First-principles data

formula	system	method	remark	result
the aqueous cleavage of the Si-Cl bond of SiH(SiH3)2-Cl (a cluster model of silicon after a halogen's etch) by F⁻	3 further explicit waters, etchant at 1 mol/L, associative path	LC-ωPBE-D3(BJ)/SMD//B3LYP-D4	this method missed its lab check; rough, as its top isn't a saddle	effective activation Gibbs energy at 25 °C (maximum rise above the lowest preceding minimum, reactants included) 36.6 kJ mol⁻¹; log₁₀(k_TST/s⁻¹) per bond (25 °C, [etchant] = 1 M) 6.4
(In, Sb) co-doped rutile TiO₂ with 4 In and 4 Sb on Ti sites in 8 formula units	most stable ordering identified (P-421m), optimized at zero stress	DFT (LDA)	not checked against measurements	calculated Eg 0.90 eV
gaseous Sb(OH)2	name: dihydroxoantimony	ωB97X-D3(BJ)	-	zero-point vibrational energy (ZPVE) 0.698 eV; ω_min (harmonic) 75 1/cm; harmonic wavenumber of the highest-frequency mode 3872 1/cm
Al(CH3CH(CH2)CH3)2 adsorbed on Al-terminated Al3Ta(110)	-	RPBE//rev-vdW-DF2	the same calculation in rev-vdW-DF2 missed its lab check; some starts fell apart, so it may be short-lived	E_form (ref. Al(s), CH₄(g), H₂(g)) 6.63 eV
aqueous-phase scission of the silicon–nitrogen bond in Si(NH₂)₃-N(CH₃)₂ (a molecular model for SiCN) by HF	associative attack at 1 molar etchant, with 3 more water molecules included explicitly	B3LYP-D4/C-PCM	this method missed its lab check; ωB97M-V's Si-N barriers are far below those from measured etch rates	Gibbs free energy at 25 °C of the upper point relative to the lower point (points taken from the ωB97M-V barrier) 37.3 kJ mol⁻¹
melt-quenched amorphous InGaZnO₄ (quench rate 270 K/ps)	Zn atom (bonded to 4 O at 1.94 to 2.14 Å), quenched, defect-free, sample ID 3	DFT (r2SCAN)	such values missed their lab check; a learned potential made the glass	⁶⁷Zn C_Q 16.4 MHz; electric field gradient asymmetry parameter 0.30
the gas-phase reaction LuI3 → LuI2 + I	-	PBE0-D3(BJ)	-	r(Lu-I), leaving ligand, reactant geometry 2.752 angstrom; sum of Wiberg-Mayer bond orders to the leaving ligand 1.09; relaxed stretching force constant of the bond being broken 146 N/m; net charge on the dissociating ligand in the undissociated reactant from Bader analysis -0.65 e; electronic bond dissociation energy without fragment relaxation 396 kJ mol⁻¹
HfCl₄ on clean Co(0001)	adsorbed as the whole molecule, 1.19 per square nanometre	r2SCAN+rVV10	-	shortest bond length between an Hf atom of the adsorbate and an Co atom of the surface 2.31 angstrom; shortest bond length between an Cl atom of the adsorbate and an Co atom of the surface 2.51 angstrom; largest Δr(Hf–Cl) upon adsorption 0.263 angstrom